Compound  System  Theory  Remark  Result
bare GaN(10-10)  ordered monolayer of the carboxylic acid C3H6O2 (R-COOH → RCOO* + H*, R = ethyl, H* on a surface anion)  optB88-vdW on rev-vdW-DF2 geometries  this kind of calculation missed its lab check  surface coverage that minimizes the energy per molecule (out of 2.43, 3.04 and 4.06) 3.04 molecules/nm²
bare TiN(100)  one impact of a neutral 50 eV Ar atom, incident along the normal, on a line that passes 0.63 Å from N at the top and 1.49 Å from Ti 0.2 Å below the top, slab at 0 K, depths below the host's highest atom, negative above it  r²SCAN molecular dynamics  one trajectory, not a mean  kinetic energy carried by the projectile 0.8 fs into the trajectory 50.03 eV; kinetic energy carried by the projectile 5 fs into the trajectory 49.98 eV; kinetic energy carried by the projectile 9.2 fs into the trajectory 49.54 eV; kinetic energy carried by the projectile 13.4 fs into the trajectory 46.63 eV; kinetic energy carried by the projectile 17.9 fs into the trajectory 36.50 eV; kinetic energy carried by the projectile 23.3 fs into the trajectory 20.85 eV